DFT results

galena (lead sulfide), (110) face, 6.3 Å film by PBE (remark: doubtful: it includes the strain energy of another functional's geometry) → surface energy 0.55 J/m2
calcium magnesium silicide (No. 187), (11-20) face, 6.9 Å film by vdW-DF-C09 → density of states within about 0.2 eV of the Fermi level 0.681 states/eV per atom
TaSSe (P63mc), sheet, 1 layer by LDA (remark: doubtful) → work function 5.93 eV
ordered W0.2Mo0.8 (No. 69), (010) face, 8.8 Å film by LDA → density of states within about 0.2 eV of the Fermi level 0.911 states/eV per atom
ordered GaAs0.5Sb0.5 (No. 26) by MACE-MPA-0+D3(BJ) (machine-learned potential) → shear modulus (Hill average) 30.66 GPa, Young's modulus (Hill average) 78.76 GPa, Poisson's ratio (Hill average) 0.284, Vickers hardness (empirical estimate) 4.630 GPa, longitudinal speed of sound in a polycrystal 4.329 km/s, transverse speed of sound in a polycrystal 2.376 km/s
Ga4PAs2Sb (Pmm2) by PBEsol → density 5.176 g/cm³, mean distance to the nearest neighbour 2.428 Å, lattice constant a 4.046 Å, lattice constant b 8.104 Å, lattice constant c 5.689 Å, mean distance from Ga to its 4 nearest neighbours 2.477 Å
InGaSe2 (C2/m) by r2SCAN+D3(BJ) → mean electron effective mass 0.21 m_e
VNbSe4 (No. 187) by PBE+D3(BJ) → density of states within about 0.4 eV of the Fermi level 0.601 states/eV per atom, spin polarisation near the Fermi level -14.12 %, largest spin moment on one atom 0.847 μB
B2AlP2As (P3m1) by PBE → volume 15.4 Å³/atom
Nb2W3Mo2 (No. 160) by PBEsol → density of states within about 0.4 eV of the Fermi level 0.469 states/eV per atom
TaWMo (I4mm), (110) surface, 4.5 Å film by PET-OMAD-S (machine-learned potential) → surface energy 3.01 J/m2
InCrO2Cl2 (No. 25) by rev-vdW-DF2 → lattice constant a 3.371 Å, lattice constant b 3.962 Å, lattice constant c 7.959 Å
Ta2AsP (Imm2), (010) surface, 10.2 Å film by PBE → work function 4.67 eV
rock-salt rubidium chloride (No. 225), (001) face, 13.4 Å film by HSE06@PBE → calculated smallest direct gap 6.014 eV; vs experiment: bulk RbCl (rocksalt, Fm-3m): band gap = 8.2 eV (80 K, direct, Γ15(3/2)-Γ1 interband threshold, optical absorption)
NaAgSc2Te4 (P4/mmm) by r²SCAN → volume 26.7 Å³/atom
thortveitite (Sc2Si2O7) (C2/m), neutral Sc-on-Si antisite, 33-atom cell by PBEsol → net spin moment of the cell 1 μB, largest spin moment on one atom 0.255 μB
TaNbCP (No. 187) by LDA → density of states within about 0.4 eV of the Fermi level 0.469 states/eV per atom
Pd4SiGe3 (P21/m) by optB86b-vdW → density of states within about 0.4 eV of the Fermi level 0.275 states/eV per atom
VCrCl6 (R3) by rev-vdW-DF2 → lattice constant a 5.989 Å, lattice constant c 17.06 Å, density 2.967 g/cm³, mean distance to the nearest neighbour 2.348 Å, mean spacing of the layers 5.686 Å
MgAl2 (No. 164), neutral Mg vacancy, 24-atom cell by r²SCAN → density of states within about 0.4 eV of the Fermi level 0.405 states/eV per atom
ordered AuBr0.25Cl0.75 (No. 44) by PBEsol → hole mass (harmonic mean over directions) 0.363 m_e, highest zone-centre vibration of the computed cell 336.1 cm⁻¹, energy of mixing from AuCl and AuBr in the I41/amd structure -0.105 meV/atom
CuAgIn2Se4 (I-4) by PET-OMAD-S (machine-learned potential) → formation energy -0.38 eV/atom
Cs3BrI2 (No. 123), (110) face, 9.4 Å film by RPBE → electron affinity 1.25 eV
Ta2NbC3 (Immm), Mn substituting for Ta, 25% Mn by PBE → density of states within about 0.4 eV of the Fermi level 0.438 states/eV per atom, spin polarisation near the Fermi level 10.40 %, net spin moment of the cell 2.809 μB, largest spin moment on one atom 2.587 μB